Calculated properties

vacuum-separated Hf<sub>0.5</sub>Zr<sub>0.5</sub>O<sub>2</sub> (110) slab containing 8 cation planes and constructed from the non-centrosymmetric orthorhombic structure (space group Pca2_1), c-axis polarization, alternating hafnium and zirconium planes, NH<sub>3</sub> uptake of 1 per 37 Å² per side by r2SCAN+rVV10 (remark: not checked against measurements) → change from the bulk in the spacing between cation layers 1 and 2 (counted from the surface, mean of both faces) -7.2 %, change from the bulk in the spacing between cation layers 2 and 3 (counted from the surface, mean of both faces) 3.2 %, change from the bulk in the spacing between cation layers 3 and 4 (counted from the surface, mean of both faces) -1.9 %, change from the bulk in the spacing between cation layers 4 and 5 (counted from the surface, mean of both faces) 1.0 %
7-cation-layer rutile (P42/mnm) TiO<sub>2</sub>(101) slab in vacuum, clean slab by r2SCAN+rVV10 (remark: this method missed its lab check) → change from the bulk in the spacing between cation layers 1 and 2 (counted from the surface, mean of both faces) -5.1 %, change from the bulk in the spacing between cation layers 2 and 3 (counted from the surface, mean of both faces) 2.8 %, change from the bulk in the spacing between cation layers 3 and 4 (counted from the surface, mean of both faces) -0.9 %
polar o-HfO<sub>2</sub> (011) (bulk Pmn2_1, free-standing slab, 5 cation layers), Miller indices referred to a 3.4 × 5.1 × 3.8 Å cell, under +1.5% biaxial strain, clean surfaces by r2SCAN+rVV10 (remark: this method missed its lab check) → change from the bulk in the spacing between cation layers 1 and 2 (counted from the polarization's positive face) -3.9 %, change from the bulk in the spacing between cation layers 2 and 3 (counted from the polarization's positive face) -2.9 %, change from the bulk in the spacing between cation layers 3 and 4 (counted from the polarization's positive face) -2.9 %, change from the bulk in the spacing between cation layers 4 and 5 (counted from the polarization's positive face) -3.9 %
a free-standing (010) film of 4 cation layers cut from monoclinic (P21/c) ZrO2, bare by r2SCAN+rVV10 (remark: this method missed its lab check; the film left that phase as it relaxed, and what it became depends on the search) → change from the bulk in the spacing between cation layers 1 and 2 (counted from the surface, mean of both faces) -7.6 %, change from the bulk in the spacing between cation layers 2 and 3 (counted from the surface, mean of both faces) 5.4 %
freestanding (0001)-oriented film of wurtzite AlN (P63mc, 10 cation layers thick), clean slab by r2SCAN+rVV10 (remark: this method missed its lab check) → change from the bulk in the spacing between cation layers 1 and 2 (counted from the polarization's positive face) 1.2 %, change from the bulk in the spacing between cation layers 2 and 3 (counted from the polarization's positive face) -0.7 %, change from the bulk in the spacing between cation layers 3 and 4 (counted from the polarization's positive face) -0.8 %, change from the bulk in the spacing between cation layers 4 and 5 (counted from the polarization's positive face) -0.7 %, change from the bulk in the spacing between cation layers 5 and 6 (counted from the polarization's positive face) -0.8 %, change from the bulk in the spacing between cation layers 6 and 7 (counted from the polarization's positive face) -0.7 %
a free-standing (0001) film of 4 cation layers cut from layered hexagonal (P63/mmc) GaN, indexed on a 3.3 × 3.3 × 4.7 Å cell, bare by r2SCAN+rVV10 (remark: this method missed its lab check) → change from the bulk in the spacing between cation layers 1 and 2 (counted from the face with the higher vacuum level) -4.2 %, change from the bulk in the spacing between cation layers 2 and 3 (counted from the face with the higher vacuum level) 1.9 %, change from the bulk in the spacing between cation layers 3 and 4 (counted from the face with the higher vacuum level) -4.2 %
6-cation-layer rutile (P42/mnm) GeO<sub>2</sub>(101) slab in vacuum, double-sided adsorption, 2 HCl per side per (2×1) cell of 46 Å² by r2SCAN+rVV10 (remark: not checked against measurements) → change from the bulk in the spacing between cation layers 1 and 2 (counted from the surface, mean of both faces) -0.9 %, change from the bulk in the spacing between cation layers 2 and 3 (counted from the surface, mean of both faces) 0.4 %, change from the bulk in the spacing between cation layers 3 and 4 (counted from the surface, mean of both faces) -0.1 %
16-cation-layer rutile (P42/mnm) SnO<sub>2</sub>(001) slab in vacuum, clean slab by r2SCAN+rVV10 (remark: this method missed its lab check) → change from the bulk in the spacing between cation layers 1 and 2 (counted from the surface, mean of both faces) -20.4 %, change from the bulk in the spacing between cation layers 2 and 3 (counted from the surface, mean of both faces) 12.8 %, change from the bulk in the spacing between cation layers 3 and 4 (counted from the surface, mean of both faces) -6.7 %, change from the bulk in the spacing between cation layers 4 and 5 (counted from the surface, mean of both faces) 4.1 %, change from the bulk in the spacing between cation layers 5 and 6 (counted from the surface, mean of both faces) -2.3 %, change from the bulk in the spacing between cation layers 6 and 7 (counted from the surface, mean of both faces) 1.6 %
a free-standing (100) film of 6 cation layers cut from β (C2/m) Ga2O3, indexed on a 12.2 × 3.0 × 5.8 Å cell, 2×1 cell, with 1 × (O replaced by 2 Cl) on each face per 35 Å² cell by r2SCAN+rVV10 (remark: not checked against measurements) → change from the bulk in the spacing between cation layers 1 and 2 (counted from the surface, mean of both faces) 2.0 %, change from the bulk in the spacing between cation layers 2 and 3 (counted from the surface, mean of both faces) -0.1 %, change from the bulk in the spacing between cation layers 3 and 4 (counted from the surface, mean of both faces) -0.1 %